DFT results

tetragonal Hf2Ti7MnNb2N12 in I4mm, no. 107, dopant pair: middle by r2SCAN+rVV10 (remark: doubtful: it includes the strain energy of another functional's geometry) -> E_int of the pair (< 0 for attraction) -0.046 eV
monoclinic In3Ga6As8Te in Cm, no. 8, dopant pair: middle by DFT-PBEsol (remark: doubtful) -> E_int of the pair (< 0 for attraction) 0.260 eV
orthorhombic ordered TiTa0.5Nb0.5Al5Hg in Pmm2, no. 25, dopants on nearby sites by HISS+SOC (remark: doubtful: it includes the strain energy of another functional's geometry) -> E_int of the pair (< 0 for attraction) -0.846 eV
triclinic Ga2Al9InP6Sb6 in P1, no. 1, dopant pair: middle by DFT (LDA) (remark: doubtful: it includes the strain energy of another functional's geometry) -> E_int of the pair (< 0 for attraction) 0.096 eV
Hf2ScNb5C8 in P1, close pair by HSE03 (remark: doubtful: it includes the strain energy of another functional's geometry) -> E_int of the pair (< 0 for attraction) -0.100 eV
triclinic Y21Se12Cl2 in P1, no. 1, dopants on nearby sites by SevenNet-l3i5 (machine-learned potential) -> E_int of the pair (< 0 for attraction) -0.016 eV
triclinic LaMo11Ir4 in P1, no. 1, dopant pair: middle by MS1 (remark: doubtful: it includes the strain energy of another functional's geometry) -> E_int of the pair (< 0 for attraction) -1.378 eV
monoclinic ZrIn7S8 in Cm, no. 8, dopants on nearby sites by DFT-HSE06 (remark: doubtful: it includes the strain energy of another functional's geometry) -> E_int of the pair (< 0 for attraction) -0.478 eV
monoclinic VAu7Cu8 in C2/m, no. 12, dopants on mutually distant sites by DFT-HSE06 (remark: doubtful: it includes the strain energy of another functional's geometry) -> E_int of the pair (< 0 for attraction) -0.003 eV
Zn8BS9 in Cm, close pair by DFT-r2SCAN (remark: doubtful) -> E_int of the pair (< 0 for attraction) -0.967 eV
monoclinic ordered Sr1.75Ca0.25Sb0.5As0.5 in C2, no. 5, dopant pair: middle by r2SCAN+SOC (remark: doubtful: it includes the strain energy of another functional's geometry) -> E_int of the pair (< 0 for attraction) -0.011 eV
triclinic Pd8ON15 in P1, no. 1, dopants on mutually distant sites by r2SCAN+rVV10 (remark: doubtful) -> E_int of the pair (< 0 for attraction) -0.049 eV
rhombohedral BeZn8Te9 in R3m, no. 160, dopants on mutually distant sites by DFT-r2SCAN -> E_int of the pair (< 0 for attraction) -0.050 eV
monoclinic CdAg5Al10 in Cm, no. 8, dopants on mutually distant sites by DFT (LDA) (remark: doubtful: it includes the strain energy of another functional's geometry) -> E_int of the pair (< 0 for attraction) -0.151 eV
triclinic Ag4Zn2Sn2S2Te5I in P1, no. 1, dopant pair: middle by DFT-PBEsol (remark: doubtful) -> E_int of the pair (< 0 for attraction) -0.162 eV
orthorhombic Ta2Fe7NiRh2 in Cmm2, no. 35, dopants on nearby sites by HSE12s (remark: doubtful: it includes the strain energy of another functional's geometry) -> E_int of the pair (< 0 for attraction) -0.017 eV